Calculated properties

- rock-salt SrO (Fm-3m): r2SCAN+D3 (remark: of the electrons alone, at long wavelengths) refractive index 1.88, birefringence 0.000; vs expt.: refractive index = 1.87 (rock-salt, at 589 nm)
- Dy3Ga5O12 (Ia-3d): HSEsol (remark: of the electrons alone, at long wavelengths) refractive index 1.92, birefringence 0.000
- Y3Al5O12 garnet, geometry: r2SCAN: r2SCAN with independent particles and r2SCAN's gap, at 589 nm refractive index 1.87, birefringence 0.000; vs expt.: refractive index = 1.833 (garnet, single crystal, at 589 nm)
- α-caesium chloride (Pm-3m), based on the r²SCAN-rVV10 crystal structure: r2SCAN+rVV10 with independent particles and G0W0's gap, at long wavelengths refractive index 1.61, birefringence 0.000; vs expt.: refractive index = 1.64 (at 589.3 nm)